Relaxed structures from a DFT study of Sb on Si's site at the Frank partial of vacancy type in Si (Fd-3m)

They can include metastable forms and reference structures, such as a clean host or a free molecule. Learned potentials proposed many of the starting structures, and made any amorphous part.

The defect in the dipole's cell (SbSi615, charge +1), relaxed in r2SCAN:
616
Lattice="21.269 -20.057 -2.2998 19.0102 20.057 1.6686 0 0 15.3992" pbc="T T T"
Si 31.858 -7.045 -0.557
Si 34.034 -6.041 -0.59
Si 34.048 -3.646 -0.614
Si 29.59 -3.133 -0.612
Si 36.281 -2.782 -0.624
Si 23 -13.379 -0.361
Si 23.03 -11.027 -0.366
Si 29.711 -10.59 -0.447
Si 25.257 -10.153 -0.395
Si 25.29 -7.794 -0.394
Si 20.737 -7.297 -0.357
Si 27.48 -6.788 -0.434
Si 20.728 -4.991 -0.351
Si 27.51 -4.41 -0.419
Si 22.928 -4.215 -0.36
Si 18.591 -1.139 -0.365
Si 18.443 -17.273 -0.339
Si 20.715 -16.519 -0.347
Si 20.745 -14.169 -0.341
Si 16.189 -13.322 -0.303
Si 16.203 -10.961 -0.295
Si 18.484 -10.341 -0.329
Si 18.498 -8.023 -0.336
Si 14.022 -6.884 -0.294
Si 14.037 -4.55 -0.33
Si 16.341 -4.172 -0.344
Si 22.75 -1.936 -0.288
Si 11.768 -9.719 -0.196
Si 11.733 -7.331 -0.165
Si 24.857 -1.115 -0.212
Si 7.372 -6.051 -0.086
Si 24.833 1.15 -0.115
Si 7.399 -3.631 -0.045
Si 9.669 -2.885 -0.049
Si 2.823 -0.372 0.041
Si 27.11 1.38 0.042
Si 7.316 0.445 0.128
Si 9.55 -0.345 0.24
Si 30.735 0.363 1.08
Si 32.97 -0.423 1.191
Si 30.734 -3.88 1.32
Si 32.913 -2.86 1.308
Si 13.176 -1.37 1.276
Si 39.705 -0.37 1.303
Si 37.458 0.4 1.279
Si 30.719 -6.311 1.369
Si 15.454 -1.14 1.434
Si 30.623 2.902 1.368
Si 32.891 3.653 1.364
Si 32.926 6.072 1.406
Si 26.371 -13.25 1.537
Si 26.397 -10.874 1.525
Si 28.576 -9.872 1.484
Si 28.614 -7.483 1.479
Si 24.124 -7.133 1.538
Si 26.311 -3.856 1.53
Si 15.426 1.125 1.531
Si 28.563 7.344 1.484
Si 28.532 9.733 1.515
Si 21.9 10.288 1.484
Si 21.865 -17.281 1.575
Si 24.123 -16.484 1.569
Si 17.323 -14.123 1.613
Si 24.144 -14.121 1.56
Si 19.599 -13.42 1.588
Si 19.626 -11.082 1.59
Si 21.88 -10.312 1.564
Si 15.114 -10.097 1.638
Si 21.898 -7.98 1.563
Si 15.109 -7.753 1.625
Si 17.398 -7.243 1.592
Si 17.418 -4.946 1.582
Si 24.122 -4.807 1.554
Si 19.635 -4.227 1.577
Si 12.968 -3.658 1.594
Si 19.603 -1.922 1.57
Si 21.745 -1.151 1.633
Si 17.534 1.945 1.607
Si 26.254 4.559 1.648
Si 26.275 6.893 1.61
Si 21.795 7.987 1.641
Si 24.142 10.985 1.598
Si 17.206 11.053 1.649
Si 24.105 13.349 1.614
Si 19.52 14.221 1.631
Si 12.842 -10.651 1.711
Si 26.066 -1.571 1.718
Si 21.694 1.149 1.684
Si 17.352 4.223 1.679
Si 23.949 4.18 1.662
Si 12.769 4.42 1.738
Si 19.555 4.997 1.67
Si 19.54 7.305 1.667
Si 14.982 7.804 1.71
Si 14.989 10.164 1.704
Si 17.271 13.406 1.684
Si 19.562 16.568 1.658
Si 21.843 17.302 1.656
Si 8.421 -7 1.823
Si 10.665 -6.371 1.785
Si 10.665 -3.952 1.835
Si 23.836 1.911 1.789
Si 12.793 6.798 1.752
Si 10.559 10.606 1.766
Si 3.993 -3.523 1.909
Si 6.264 -2.788 1.898
Si 3.997 2.807 1.943
Si 10.688 3.148 1.932
Si 6.232 3.666 1.934
Si 6.24 6.06 1.909
Si 8.417 7.061 1.877
Si 6.202 -0.378 2.029
Si 27.682 0.132 2.025
Si 3.963 0.413 1.979
Si 10.566 0.682 2.221
Si 29.719 -0.667 2.948
Si 12.601 -0.125 3.144
Si 34.084 0.406 3.142
Si 34.048 -3.646 3.236
Si 29.59 -3.133 3.238
Si 36.281 -2.782 3.229
Si 36.321 -0.388 3.192
Si 31.858 -7.045 3.293
Si 34.034 -6.041 3.262
Si 34.034 2.82 3.272
Si 36.303 3.571 3.261
Si 29.625 3.967 3.335
Si 31.873 7.017 3.347
Si 29.711 -10.59 3.403
Si 27.48 -6.787 3.416
Si 27.51 -4.41 3.43
Si 16.449 -1.902 3.38
Si 29.631 6.386 3.384
Si 18.442 -17.272 3.511
Si 20.715 -16.519 3.503
Si 20.745 -14.169 3.508
Si 23 -13.379 3.488
Si 16.189 -13.323 3.546
Si 23.03 -11.027 3.484
Si 18.484 -10.341 3.52
Si 25.258 -10.153 3.455
Si 18.498 -8.023 3.513
Si 25.29 -7.794 3.455
Si 20.737 -7.297 3.493
Si 20.728 -4.991 3.498
Si 14.037 -4.55 3.521
Si 16.342 -4.172 3.506
Si 22.928 -4.214 3.489
Si 18.591 -1.138 3.485
Si 18.539 1.162 3.536
Si 14.216 1.576 3.451
Si 25.191 7.759 3.544
Si 25.19 10.102 3.532
Si 27.46 10.668 3.46
Si 16.203 -10.961 3.555
Si 14.022 -6.884 3.556
Si 22.749 -1.936 3.562
Si 24.857 -1.115 3.637
Si 20.681 1.932 3.599
Si 27.323 3.668 3.575
Si 13.961 3.859 3.64
Si 20.65 4.239 3.592
Si 16.15 4.8 3.615
Si 22.87 4.952 3.587
Si 16.131 7.123 3.632
Si 22.903 7.251 3.577
Si 18.364 7.941 3.607
Si 18.202 10.257 3.607
Si 13.87 10.892 3.645
Sb 20.651 11.087 3.577
Si 13.901 13.269 3.633
Si 20.69 13.63 3.582
Si 16.126 14.147 3.61
Si 23.001 14.173 3.557
Si 16.155 16.51 3.602
Si 18.413 17.31 3.595
Si 11.768 -9.719 3.653
Si 11.733 -7.331 3.685
Si 24.833 1.149 3.734
Si 11.662 7.497 3.691
Si 11.693 9.887 3.686
Si 7.371 -6.051 3.765
Si 7.399 -3.631 3.807
Si 9.668 -2.885 3.802
Si 9.556 6.327 3.801
Si 2.823 -0.371 3.893
Si 0.575 0.399 3.869
Si 27.11 1.381 3.892
Si 7.366 2.881 3.863
Si 9.547 3.896 3.851
Si 7.316 0.445 3.981
Si 9.55 -0.345 4.09
Si 30.735 0.363 4.93
Si 32.969 -0.423 5.041
Si 13.176 -1.37 5.127
Si 37.457 0.402 5.129
Si 30.719 -6.311 5.22
Si 30.734 -3.88 5.169
Si 32.913 -2.86 5.158
Si 39.705 -0.366 5.156
Si 30.623 2.902 5.218
Si 32.891 3.653 5.214
Si 28.575 -9.872 5.334
Si 28.614 -7.483 5.329
Si 15.454 -1.14 5.285
Si 32.926 6.072 5.255
Si 28.563 7.344 5.335
Si 21.865 -17.28 5.426
Si 24.123 -16.483 5.419
Si 24.144 -14.121 5.41
Si 19.599 -13.42 5.438
Si 26.371 -13.25 5.387
Si 19.626 -11.082 5.44
Si 26.397 -10.874 5.375
Si 21.879 -10.312 5.413
Si 21.898 -7.98 5.413
Si 17.398 -7.243 5.441
Si 24.124 -7.133 5.388
Si 17.418 -4.946 5.432
Si 24.122 -4.807 5.404
Si 19.635 -4.227 5.427
Si 26.311 -3.856 5.38
Si 12.969 -3.658 5.444
Si 19.603 -1.922 5.42
Si 15.426 1.125 5.381
Si 28.532 9.732 5.368
Si 17.323 -14.123 5.463
Si 15.114 -10.097 5.487
Si 15.109 -7.753 5.475
Si 21.745 -1.151 5.483
Si 21.694 1.149 5.534
Si 17.535 1.945 5.458
Si 17.352 4.223 5.531
Si 23.949 4.18 5.514
Si 26.254 4.559 5.499
Si 19.555 4.997 5.522
Si 26.275 6.893 5.466
Si 19.541 7.306 5.536
Si 21.796 7.988 5.52
Si 24.139 10.985 5.48
Si 24.105 13.349 5.483
Si 17.27 13.406 5.53
Si 19.52 14.221 5.543
Si 19.562 16.567 5.527
Si 21.844 17.302 5.514
Si 12.842 -10.651 5.561
Si 10.665 -6.371 5.636
Si 26.065 -1.571 5.567
Si 23.836 1.911 5.638
Si 12.769 4.42 5.59
Si 12.792 6.798 5.605
Si 14.982 7.803 5.569
Si 14.988 10.164 5.576
Si 10.56 10.606 5.618
Si 17.205 11.053 5.574
Si 8.422 -7.001 5.675
Si 10.665 -3.952 5.685
Si 6.255 -2.798 5.749
Si 8.417 7.061 5.727
Si 21.899 10.291 5.662
Si 3.984 -3.544 5.762
Si 3.963 0.413 5.83
Si 3.997 2.806 5.794
Si 10.688 3.147 5.783
Si 6.232 3.666 5.785
Si 6.24 6.06 5.759
Si 6.199 -0.384 5.879
Si 27.682 0.132 5.874
Si 10.567 0.682 6.072
Si 29.719 -0.667 6.798
Si 36.321 -0.39 7.042
Si 12.603 -0.121 6.994
Si 34.084 0.406 6.992
Si 31.858 -7.045 7.143
Si 34.035 -6.041 7.112
Si 34.048 -3.646 7.086
Si 29.59 -3.133 7.087
Si 36.282 -2.784 7.079
Si 34.034 2.82 7.122
Si 36.303 3.571 7.111
Si 16.449 -1.903 7.231
Si 29.625 3.967 7.184
Si 29.631 6.386 7.235
Si 31.873 7.017 7.197
Si 23 -13.379 7.338
Si 23.029 -11.027 7.334
Si 29.709 -10.59 7.254
Si 25.257 -10.153 7.305
Si 25.29 -7.794 7.305
Si 20.737 -7.297 7.343
Si 27.48 -6.787 7.266
Si 20.728 -4.991 7.348
Si 27.51 -4.41 7.28
Si 22.928 -4.215 7.339
Si 18.591 -1.139 7.335
Si 14.219 1.581 7.301
Si 27.47 10.667 7.316
Si 18.443 -17.274 7.36
Si 20.715 -16.519 7.352
Si 20.745 -14.169 7.358
Si 16.189 -13.323 7.396
Si 16.204 -10.961 7.404
Si 18.484 -10.341 7.37
Si 18.499 -8.023 7.363
Si 14.022 -6.884 7.406
Si 14.037 -4.55 7.371
Si 16.342 -4.172 7.356
Si 22.75 -1.936 7.411
Si 18.539 1.16 7.387
Si 20.681 1.93 7.45
Si 27.323 3.668 7.426
Si 20.65 4.236 7.445
Si 22.873 4.939 7.444
Si 22.902 7.234 7.445
Si 25.187 7.763 7.396
Si 25.203 10.108 7.4
Si 20.693 13.446 7.438
Si 22.969 14.148 7.414
Si 11.772 -9.719 7.505
Si 11.734 -7.331 7.535
Si 24.857 -1.116 7.487
Si 13.969 3.866 7.49
Si 16.158 4.816 7.466
Si 16.151 7.142 7.484
Si 11.66 7.496 7.543
Si 18.378 7.987 7.464
Si 11.688 9.886 7.54
Si 18.396 10.318 7.464
Si 13.862 10.891 7.506
Si 20.646 11.107 7.475
Si 13.904 13.268 7.484
Si 16.132 14.144 7.465
Si 16.156 16.508 7.453
Si 18.411 17.316 7.455
Si 7.367 -6.053 7.616
Si 24.833 1.149 7.584
Si 7.398 -3.634 7.657
Si 9.667 -2.885 7.652
Si 2.823 -0.375 7.742
Si 0.577 0.4 7.719
Si 27.11 1.38 7.742
Si 7.366 2.879 7.713
Si 9.546 3.896 7.701
Si 9.556 6.327 7.651
Si 7.315 0.442 7.829
Si 9.549 -0.346 7.94
Si 30.735 0.363 8.779
Si 32.969 -0.423 8.891
Si 30.733 -3.879 9.019
Si 32.913 -2.86 9.007
Si 13.176 -1.369 8.977
Si 39.706 -0.374 9.003
Si 37.459 0.399 8.978
Si 30.718 -6.311 9.069
Si 15.454 -1.139 9.134
Si 30.623 2.901 9.068
Si 32.891 3.653 9.063
Si 32.926 6.071 9.105
Si 26.37 -13.25 9.236
Si 26.395 -10.874 9.224
Si 28.573 -9.872 9.184
Si 28.613 -7.482 9.178
Si 24.124 -7.134 9.238
Si 26.311 -3.857 9.229
Si 15.427 1.126 9.231
Si 28.562 7.344 9.185
Si 28.538 9.732 9.221
Si 21.865 -17.28 9.274
Si 24.123 -16.484 9.267
Si 17.323 -14.123 9.312
Si 24.144 -14.121 9.26
Si 19.599 -13.42 9.288
Si 19.626 -11.082 9.29
Si 21.879 -10.312 9.264
Si 15.117 -10.097 9.337
Si 21.898 -7.98 9.263
Si 15.11 -7.753 9.325
Si 17.399 -7.243 9.291
Si 17.418 -4.946 9.282
Si 24.122 -4.807 9.254
Si 19.635 -4.228 9.276
Si 12.968 -3.657 9.294
Si 19.603 -1.923 9.27
Si 21.745 -1.152 9.332
Si 17.535 1.946 9.307
Si 26.255 4.56 9.349
Si 26.274 6.894 9.316
Si 24.092 10.979 9.319
Si 24.104 13.341 9.327
Si 12.846 -10.652 9.41
Si 26.066 -1.572 9.416
Si 21.694 1.147 9.384
Si 17.355 4.225 9.38
Si 23.952 4.174 9.368
Si 12.771 4.422 9.439
Si 19.556 5 9.372
Si 19.548 7.306 9.38
Si 14.986 7.807 9.416
Si 21.787 8.032 9.359
Si 15.016 10.167 9.416
Si 21.811 10.351 9.369
Si 17.245 11.045 9.39
Si 17.281 13.398 9.382
Si 19.535 14.193 9.365
Si 19.568 16.544 9.369
Si 21.841 17.297 9.361
Si 8.422 -7.002 9.522
Si 10.665 -6.371 9.485
Si 10.665 -3.952 9.534
Si 23.838 1.906 9.491
Si 12.796 6.8 9.454
Si 10.557 10.606 9.47
Si 3.982 -3.548 9.609
Si 6.253 -2.8 9.598
Si 3.997 2.805 9.643
Si 10.69 3.148 9.632
Si 6.231 3.665 9.634
Si 6.24 6.06 9.609
Si 8.417 7.061 9.577
Si 6.199 -0.386 9.728
Si 27.682 0.131 9.724
Si 3.963 0.412 9.679
Si 10.567 0.682 9.921
Si 29.719 -0.667 10.648
Si 12.603 -0.12 10.844
Si 34.084 0.406 10.841
Si 34.048 -3.646 10.935
Si 29.59 -3.133 10.938
Si 36.282 -2.784 10.925
Si 36.321 -0.39 10.891
Si 31.858 -7.045 10.992
Si 34.035 -6.041 10.959
Si 34.034 2.82 10.971
Si 36.303 3.571 10.96
Si 29.626 3.966 11.034
Si 31.874 7.017 11.047
Si 29.709 -10.59 11.101
Si 27.48 -6.787 11.116
Si 27.51 -4.41 11.13
Si 16.449 -1.902 11.08
Si 29.632 6.385 11.084
Si 18.442 -17.272 11.21
Si 20.715 -16.519 11.202
Si 20.745 -14.169 11.208
Si 23 -13.379 11.188
Si 16.189 -13.323 11.246
Si 23.029 -11.027 11.184
Si 18.484 -10.341 11.22
Si 25.257 -10.153 11.155
Si 18.499 -8.023 11.213
Si 25.29 -7.794 11.155
Si 20.737 -7.298 11.193
Si 20.728 -4.992 11.198
Si 14.037 -4.55 11.22
Si 16.342 -4.172 11.206
Si 22.928 -4.215 11.189
Si 18.591 -1.139 11.185
Si 18.539 1.161 11.236
Si 14.219 1.582 11.151
Si 25.182 7.765 11.243
Si 25.185 10.11 11.231
Si 27.457 10.666 11.159
Si 16.204 -10.961 11.255
Si 14.022 -6.883 11.255
Si 22.75 -1.937 11.262
Si 24.859 -1.12 11.337
Si 20.681 1.931 11.299
Si 27.324 3.667 11.275
Si 13.97 3.868 11.339
Si 20.651 4.236 11.292
Si 16.159 4.818 11.315
Si 22.87 4.953 11.287
Si 16.155 7.145 11.331
Si 22.893 7.251 11.277
Si 18.382 7.992 11.306
Si 18.402 10.325 11.305
Si 13.877 10.89 11.345
Si 20.654 11.101 11.279
Si 13.907 13.267 11.333
Si 20.688 13.44 11.281
Si 16.134 14.141 11.31
Si 22.964 14.144 11.257
Si 16.159 16.505 11.302
Si 18.416 17.305 11.295
Si 11.772 -9.719 11.351
Si 11.734 -7.331 11.384
Si 24.835 1.144 11.434
Si 11.662 7.497 11.391
Si 11.697 9.887 11.385
Si 7.368 -6.053 11.463
Si 7.398 -3.634 11.505
Si 9.667 -2.885 11.501
Si 9.557 6.327 11.5
Si 2.823 -0.375 11.591
Si 0.577 0.4 11.565
Si 27.111 1.379 11.592
Si 7.366 2.879 11.562
Si 9.547 3.896 11.55
Si 7.315 0.442 11.678
Si 9.549 -0.346 11.789
Si 30.735 0.363 12.63
Si 32.97 -0.423 12.74
Si 13.176 -1.369 12.826
Si 39.704 -0.366 12.849
Si 37.457 0.402 12.827
Si 30.719 -6.311 12.918
Si 30.733 -3.88 12.869
Si 32.913 -2.86 12.857
Si 30.623 2.901 12.918
Si 32.891 3.653 12.914
Si 28.575 -9.872 13.033
Si 28.614 -7.483 13.028
Si 15.454 -1.139 12.984
Si 32.926 6.071 12.955
Si 28.562 7.344 13.033
Si 21.865 -17.281 13.124
Si 24.123 -16.484 13.117
Si 24.144 -14.121 13.11
Si 19.599 -13.42 13.138
Si 26.371 -13.25 13.086
Si 19.627 -11.082 13.14
Si 26.397 -10.874 13.074
Si 21.88 -10.312 13.114
Si 21.898 -7.98 13.113
Si 17.398 -7.243 13.141
Si 24.124 -7.134 13.088
Si 17.418 -4.946 13.131
Si 24.122 -4.807 13.104
Si 19.635 -4.228 13.126
Si 26.311 -3.857 13.08
Si 12.969 -3.657 13.143
Si 19.603 -1.923 13.119
Si 15.427 1.126 13.081
Si 28.538 9.732 13.06
Si 17.323 -14.123 13.163
Si 15.114 -10.097 13.187
Si 15.109 -7.753 13.175
Si 21.745 -1.152 13.182
Si 21.694 1.147 13.233
Si 17.534 1.946 13.156
Si 17.355 4.225 13.229
Si 23.952 4.173 13.207
Si 26.255 4.559 13.197
Si 19.556 5 13.219
Si 26.274 6.893 13.16
Si 19.548 7.306 13.222
Si 21.787 8.032 13.202
Si 21.811 10.351 13.178
Si 17.245 11.045 13.231
Si 24.092 10.979 13.16
Si 24.104 13.341 13.169
Si 17.281 13.398 13.231
Si 19.535 14.193 13.208
Si 19.568 16.544 13.216
Si 21.841 17.297 13.208
Si 12.842 -10.651 13.26
Si 10.665 -6.371 13.334
Si 26.066 -1.572 13.268
Si 23.838 1.906 13.336
Si 12.771 4.422 13.288
Si 12.796 6.8 13.302
Si 14.986 7.808 13.262
Si 15.017 10.167 13.263
Si 10.557 10.606 13.313
Si 8.422 -7.001 13.369
Si 10.666 -3.951 13.383
Si 6.255 -2.798 13.447
Si 8.417 7.061 13.426
Si 3.984 -3.544 13.457
Si 3.963 0.413 13.527
Si 3.997 2.806 13.492
Si 10.691 3.148 13.481
Si 6.232 3.666 13.483
Si 6.24 6.06 13.458
Si 6.199 -0.384 13.578
Si 27.682 0.131 13.575
Si 10.567 0.682 13.77
Si 29.719 -0.667 14.498
Si 36.321 -0.388 14.741
Si 12.603 -0.121 14.693
Si 34.084 0.406 14.691
Si 34.034 2.82 14.821
Si 36.303 3.571 14.81
Si 16.449 -1.903 14.929
Si 29.626 3.967 14.884
Si 29.631 6.386 14.933
Si 31.873 7.017 14.896
Si 14.218 1.581 15
Si 27.471 10.667 15.001
Si 18.538 1.16 15.085
Si 20.681 1.93 15.148
Si 27.323 3.668 15.124
Si 20.651 4.236 15.139
Si 22.873 4.939 15.13
Si 22.902 7.234 15.109
Si 25.187 7.762 15.091
Si 18.378 7.987 15.148
Si 25.204 10.107 15.061
Si 18.397 10.318 15.148
Si 20.646 11.107 15.083
Si 20.693 13.447 15.125
Si 22.969 14.149 15.099
Si 18.411 17.317 15.135
Si 13.969 3.866 15.188
Si 16.158 4.816 15.163
Si 16.151 7.143 15.178
Si 11.661 7.497 15.238
Si 11.689 9.886 15.231
Si 13.863 10.891 15.184
Si 13.904 13.268 15.182
Si 16.132 14.144 15.154
Si 16.156 16.508 15.151
Si 9.556 6.327 15.349
Si 0.575 0.399 15.416
Si 7.366 2.881 15.411
Si 9.547 3.897 15.399
